DFT results

Calculations on HF-mediated Si–N bond breaking with H$_3$O⁺ participation in the Si(NH$_2$)F$_2$-NH$_2$ cluster model of SiN_x in aqueous media (3 extra explicit H2O, [preassociated etchant] = 1 M, associative mechanism) with r²SCAN-D4/SMD//B3LYP-D4 (remark: this method missed its lab check) yield a Gibbs energy of the fifth intermediate relative to the separated reactants (adduct, 25 °C) of -129.3 kJ/mol, a Gibbs energy of the fifth transition state relative to the separated reactants (Si-N breaks, 25 °C) of -67.7 kJ/mol and a Gibbs energy of the product complex relative to the separated reactants (25 °C) of -149.2 kJ/mol.
Calculations on the breaking of the Ge-O bond in a cluster model of GeO$_2$, GeF$_3$-OGe(OH)$_3$, by aqueous H$_2$O$_2$ along a pathway that preserves the latter's O-O bond (microsolvated by 3 extra waters, 1 mol/L etchant, associative route) with PBE0-D3(BJ)/SMD//B3LYP-D4 (remark: this method missed its lab check) yield a Gibbs energy of the fifth intermediate relative to the separated reactants (adduct, 25 °C) of 1.2 kJ/mol, a Gibbs energy of the sixth transition state relative to the separated reactants (Ge-O breaks, 25 °C) of 6.5 kJ/mol and a Gibbs energy of the product complex relative to the separated reactants (25 °C) of -13.8 kJ/mol.
With PBE0-D3(BJ)/SMD//B3LYP-D4, we obtain for aqueous Si–N bond cleavage in Si(NH$_2$)$_3$-NHSiF$_3$ (Si3N4 cluster model) by H2O with the assistance of H$_3$PO$_4$ (microsolvated by 3 extra waters, 1 mol/L etchant, associative route) (remark: this method missed its lab check) a Gibbs energy of the fifth intermediate relative to the separated reactants (adduct, 25 °C) of -10.2 kJ/mol, a Gibbs energy of the sixth transition state relative to the separated reactants (Si-N breaks, 25 °C) of 3.0 kJ/mol and a Gibbs energy of the product complex relative to the separated reactants (25 °C) of -87.1 kJ/mol.